Formula; System; Theory; Remark; Result
M-phase (P21/c) Hf0.5Zr0.5O2 (111) film with 5 layers of metal ions and vacuum on both sides; hafnium and zirconium occupying alternate planes, 2 H2O added to each face of the 49 Å² cell; r2SCAN+rVV10; "not checked against measurements; sensitive to the arrangement of H"; "percentage change from bulk in the separation of cation layers 1 and 2 (labelled from the surface whose vacuum level is higher) 0.4 %; percentage change from bulk in the separation of cation layers 2 and 3 (labelled from the surface whose vacuum level is higher) 0.2 %; percentage change from bulk in the separation of cation layers 3 and 4 (labelled from the surface whose vacuum level is higher) 0.2 %; percentage change from bulk in the separation of cation layers 4 and 5 (labelled from the surface whose vacuum level is higher) 0.3 %"
a free-standing (011) film of 7 cation layers cut from antipolar orthorhombic (Pbca) HfO2; indexed on a 10.0 × 5.2 × 5.0 Å cell, bare; r2SCAN+rVV10; this method missed its lab check; "cation interlayer relaxation Δd_1,2 vs. bulk (counted from the surface inward, top and bottom averaged) -10.6 %; cation interlayer relaxation Δd_2,3 vs. bulk (counted from the surface inward, top and bottom averaged) 3.4 %; cation interlayer relaxation Δd_3,4 vs. bulk (counted from the surface inward, top and bottom averaged) 0.0 %"
unsupported (100) nanosheet comprising 6 cationic layers of orthorhombic Pca21-ZrO2; polar axis ∥ c, 1 O removed and 1 NH put in instead at each surface of a 26 Å² cell; r2SCAN+rVV10; not checked against measurements; "cation interlayer relaxation Δd_1,2 vs. bulk (counted from the surface inward, top and bottom averaged) 0.0 %; cation interlayer relaxation Δd_2,3 vs. bulk (counted from the surface inward, top and bottom averaged) 0.8 %; cation interlayer relaxation Δd_3,4 vs. bulk (counted from the surface inward, top and bottom averaged) 0.7 %"